Simulation summary

Compound	Symmetry	System	Functional	Computed E_g (direct) [eV]
In3GaAlP5	Cm, no. 8	at 4 GPa	DFT-HSE06	2.302